Computed values

[transition-state theory on rev-vdW-DF2//r2SCAN+rVV10] pristine W(110), reaction MoO2(acac)2 → C10H13MoO6* + H* (by C-H scission; MoO2(acac)2 = bis(acetylacetonato)dioxomolybdenum) at a full inhibitor layer of acetic acid (bound by AcOH → C2H3O2* + ½ H2; 7.4 per nm²), 10 Pa gas pressure, 1.48 nm² cell (remark: not checked against measurements; from a constrained structure, not a true saddle; the inhibitors move aside, over an unknown barrier; with estimated vibrations): Arrhenius activation energy of the reaction from the adsorbed state (250 °C) = 3.78 eV, log10 of the rate constant of the reaction from the adsorbed state in s⁻¹ (250 °C) = -27.7, log10 of the reaction probability per collision (250 °C) = -40.6
[transition-state theory on r2SCAN+rVV10] bare amorphous HfO2, reaction HfCp(NMe2)3 → Hf(C5H5)(NMe2)2* + NMe2* (HfCp(NMe2)3 = (cyclopentadienyl)tris(dimethylamido)hafnium), 1.19 nm² cell, gas at 10 Pa (remark: this method missed its lab check on sticking probabilities; crowded by its periodic images; one patch of a glass that a learned potential made): Arrhenius activation energy of the reaction from the adsorbed state (250 °C) = 0.32 eV, log10 of the prefactor of the reaction from the adsorbed state in s⁻¹ (250 °C) = 13.6, log10 of the rate constant of the reaction from the adsorbed state in s⁻¹ (250 °C) = 10.6
[transition-state theory on rev-vdW-DF2//r2SCAN+rVV10] bare TiN(100) slab, reaction C4H11O3Si* + H2 → Si(nBu)(OH)3 + H* at a full inhibitor layer of butyltrihydroxysilane (bound by Si(nBu)(OH)3 → SiC4H11O3* + ½ H2; 5.6 per nm²), 10 Pa gas pressure, 1.78 nm² cell (remark: r2SCAN+rVV10 missed its lab check on layers' densities and losses; a higher saddle may lie on the way): Arrhenius activation energy of the reaction from the adsorbed state (250 °C) = 2.92 eV, log10 of the rate constant of the reaction from the adsorbed state in s⁻¹ (250 °C) = -18.3, log10 of the reverse rate constant in s⁻¹ (250 °C) = 9.9, log10 of the reaction probability per collision (250 °C) = -30.2
[transition-state theory on optB88-vdW//r2SCAN+rVV10] amorphous SiO2 with 4.1×10¹⁴ OH/cm², reaction O-H* + MoCl5 → O-MoCl4* + HCl at a full inhibitor layer of (dimethylamino)dimethyl(octyl)silane (bound by SiMe2(nOct)(NMe2) + H* → SiC10H23* + C2H7N; 2.8 per nm²), less one molecule per cell,, 10 Pa gas pressure, 1.45 nm² cell (remark: not checked against measurements; one patch of a glass that a learned potential made; the reference layer relaxed to a lower form; the slab has a lower form; with estimated vibrations): Arrhenius activation energy of the reaction from the adsorbed state (400 °C) = 0.64 eV, log10 of the rate constant of the reaction from the adsorbed state in s⁻¹ (400 °C) = 5.8, log10 of the reverse rate constant in s⁻¹ (400 °C) = 9.8, log10 of the reaction probability per collision (400 °C) = -5.1